DFT results

Calculations on Zr on Hf's site next to interstitial O in monoclinic HfO2 (P21/c) (charge +1, spin 1/2, about C1 symmetry, nucleus: Hf with 8 O at 2.06 to 2.58 Å, 2.58 Å from the atom with the most spin) with r2SCAN on HSE06 geometries (remark: this charge is never the stable one; the isotropic part lacks core polarization) yield a ¹⁷⁷Hf isotropic hyperfine parameter a_iso of -4.46 MHz and a ¹⁷⁷Hf anisotropic hyperfine parameter b (A∥ = a + 2b) of -0.19 MHz.